DFT results

Crystal	Space group	System	Theory	Remark	Heat of formation [eV/atom]	expt.
PbSe2Sn	R-3m	-	r2SCAN meta-GGA	doubtful: it includes the strain energy of another functional's geometry	-0.55	-
α-germanium selenide	-	-	DFT-LDA	doubtful: it includes the strain energy of another functional's geometry	-0.24	formation enthalpy = -50.3 kJ/mol, or -0.26066 eV/atom (298.15 K)
MgO6Sn5	Cm	2D form, thickness 1 layer	MACE-MPA-0 (machine-learned potential)	doubtful: it includes the strain energy of another functional's geometry	-1.52	-
Sn2Ge2Se2STe	Pm	-	DFT-LDA	-	-0.28	-
AlInO3	R32	-	GGA-PBEsol	doubtful: it includes the strain energy of another functional's geometry	-2.30	-
Al4FeMnMo6	I4mm	-	GGA-PBEsol	-	-0.14	-
ordered PbS0.5Se0.5	C2/m	-	DFT-LDA	-	-0.57	-
CoFe2Ni	P4/mmm	-	GGA-PBEsol	-	0.03	-
CuIr	P-6m2	-	GGA-PBEsol	-	0.14	-
N3TiZr2	Immm	-	MACE-MPA-0 (machine-learned potential)	-	-1.70	-
BiSbSeTe2	R3m	-	revPBE+D3(BJ)	-	-0.27	-
In3GaSe4	Pm	-	r2SCAN+D4	doubtful: it includes the strain energy of another functional's geometry	-0.65	-
tetragonal barium peroxide	I4/mmm	-	GGA-PBEsol	-	-1.94	formation enthalpy = -629.7 kJ/mol (298 K)
ordered In0.4Al0.6As0.6P0.4	Imm2	-	MACE-MPA-0 (machine-learned potential)	-	-0.41	-
ordered In0.5Ga1.5O3	R3	-	DFT-LDA	doubtful: it includes the strain energy of another functional's geometry	-2.07	-
AlGaO3	R-3c	-	GGA-PBE	-	-2.33	-
Al2Ge2O7	C2/c	-	SevenNet-0 (machine-learned potential)	-	-2.31	-
Pd3PtSr2	R-3m	-	GGA-PBEsol	-	-0.67	-
Zn2STe	P3m1	-	PET-OMat-S (machine-learned potential)	-	-0.57	-
1T-niobium disulfide	-	-	r2SCAN meta-GGA	doubtful: it includes the strain energy of another functional's geometry	-1.17	NbS2 (phase not stated): formation enthalpy = -356 kJ/mol, or -1.23 eV/atom (298.15 K)
Ba2Li2CS	P-6m2	-	GGA-PBEsol	-	-0.39	-
O6PbSrTi2	Fm-3m	-	RPBE	-	-2.55	-
Ge2InS5Sb	P3m1	2D form, thickness 1 layer	PET-OMat-S (machine-learned potential)	doubtful: it includes the strain energy of another functional's geometry	-0.30	-
AlSc3	P63/mmc	-	GGA-PBEsol	-	-0.28	-